Calculated properties

Crystal, Space group, Case, Method, Remark, Result, observed
hexagonal PbMnY, P63/mmc, -, DFT (PBEsol), -, enthalpy of formation -0.1 eV per atom, -
cubic NbLi3Te4, P-43m, -, DFT (r2SCAN), without LO-TO splitting, ω_max(Γ) 361 cm^-1, -
2H-SnS2, P-3m1, "(10-10) biaxial strain, ε = -1.6%", r²SCANh, -, "theoretical direct gap Eg,dir 2.850 eV", "unstrained SnS2 (CdI2 type, P-3m1): smallest direct gap 2.88 eV (single crystal, forbidden direct transitions, optical absorption)"
monoclinic Zn5MgSSe5, Cm, -, N12, -, V/N 22 A^3/atom, -
Ti3N4, C2/m, on the lattice of Hf3N4, DFT (r2SCAN), -, nearest-neighbor distance averaged over all atoms 2.017 Å; average distance from the Ti site to its 6 nearest neighbors 2.183 Å, -
Ba2SnS3, C2/c, -, DFT (r2SCAN), -, V/N 31 A^3/atom, -
TiZrZn2, P4/mmm, -, PBEsol+DMFT, -, largest long-lived d-shell local moment in the paramagnetic state 0.138 μ_B; largest instantaneous d-shell moment m_inst 1.740 μ_B; quasiparticle mass renormalisation 1.136, -
orthorhombic Pb3Mo2Sb, Fmm2, keeping the Mo2Sn3Sb lattice, DFT (r2SCAN), -, theoretical band-gap energy 0.0 eV, -
Y3C, R-3c, -, vdW-DF-cx, -, average DOS within approximately ±0.2 eV of the Fermi level 1.377 states/eV per atom, -
trigonal InLiS2, P3m1, -, SOGGA, -, elastic modulus C33 84.92 GPa; elastic modulus C44 4.13 GPa; VRH Poisson's ratio 0.375, -
tetragonal CuTlTe, P4/nmm, -, DFT (LDA), doubtful: it relaxed to a cell whose proportions differ from the given one's by over 8%, enthalpy of formation -0.1 eV per atom, -
hexagonal ZrHf3C4, P-6m2, -, DFT (r2SCAN), -, enthalpy of formation -0.9 eV per atom, -
orthorhombic MgBa3O4, Pmmm, -, mBEEF, doubtful, me* 0.61 m0, -
rhombohedral CdSbSe3, R-3, -, HSE06+D3(BJ), -, lowest zone-centre optic mode frequency (negative when imaginary) 25.03 cm^-1, -
tetragonal Ba2KPO, P4/mmm, -, MACE-MPA-0 (machine-learned potential), without LO-TO splitting, ω_max(Γ) 352 cm^-1, -
monoclinic Lu4PAsBiSb, P2/m, -, DFT (r2SCAN), -, lowest zone-centre optic mode frequency (negative when imaginary) 61.10 cm^-1, -
HfZrTa2V4Ge4, I4mm, -, SCAN+rVV10, -, average DOS within approximately ±0.4 eV of the Fermi level 0.431 states/eV per atom, -
Nowotny–Juza ZnLiAs, -, -, hybrid DFT (HSE06), -, theoretical band-gap energy 1.6 eV, band gap 1.5 eV (direct)
monoclinic Pb5SrSe6, C2/m, -, r²SCAN0, -, theoretical band-gap energy 2.2 eV, -
rhombohedral RhNaBr6, R-3, -, DFT (r2SCAN), -, average DOS within approximately ±0.2 eV of the Fermi level 0.927 states/eV per atom, -
triclinic Bi2Sb4O8Se, P-1, -, hybrid DFT (HSE06), without LO-TO splitting, ω_max(Γ) 740 cm^-1, -
tetragonal RuNiCaSi2, I-4m2, -, hybrid DFT (HSE06), -, elastic modulus C33 185.9 GPa; elastic modulus C44 84.34 GPa; VRH Poisson's ratio 0.219; aggregate compressional wave velocity VP 6.681 km s⁻¹; shear sound speed (polycrystalline) 4.006 km s⁻¹; Debye temperature ΘD from the average sound velocity 525.6 K, -
ScAlPAs, R3m, -, MS-B86bl, -, V/N 25 A^3/atom, -
tetragonal InScLu2O, P4/mmm, -, optB88-vdW, -, average DOS within approximately ±0.2 eV of the Fermi level 0.697 states/eV per atom, -
Hg6S2Se3Te, P3m1, -, DFT (r2SCAN), -, density 7.704 g/cm³; nearest-neighbor distance averaged over all atoms 2.637 Å; lattice constant a 4.354 Å; unit cell dimension c 21.43 Å; average distance from the Hg site to its 4 nearest neighbors 2.673 Å, -
trigonal In2LaNC2, P-3m1, -, DFT (PBEsol), -, enthalpy of formation 0.7 eV per atom, -
tetragonal SnPt2AgSr, I-4m2, -, DFT (r2SCAN), -, c-axis resistivity scaling figure of merit (ρ0λ) 14.96 10⁻¹⁶ Ω m², -
K2PtCl4, P4/mmm, -, DFT (r2SCAN), -, shear modulus (VRH average) 9.15 GPa; Young's modulus E in the Hill approximation 22.98 GPa; elastic modulus C11 33.93 GPa; elastic modulus C12 6.44 GPa; elastic modulus C13 8.66 GPa, -
trigonal Tl2S, P-3m1, keeping the Tl2Se lattice, hybrid DFT (HSE06), -, theoretical band-gap energy 0.7 eV, unstrained Tl2S (R-3): band gap 1.2 eV
cubic GaGd3O, Pm-3m, uniaxial strain ε = -3.6% along [001], MACE-MPA-0 (machine-learned potential), not the ground state; without LO-TO splitting, ω_max(Γ) 415 cm^-1, -
trigonal CoP2O6, P-31m, -, PET-OMat-S (machine-learned potential), not the ground state, elastic modulus C44 62.72 GPa; VRH Poisson's ratio 0.254; aggregate compressional wave velocity VP 8.408 km s⁻¹; shear sound speed (polycrystalline) 4.829 km s⁻¹; Debye temperature ΘD from the average sound velocity 768.5 K, -
orthorhombic ZnMgO2, Pmn21, "(001) biaxial strain, ε = +0.8%", optPBE-vdW, -, V/N 13 A^3/atom, -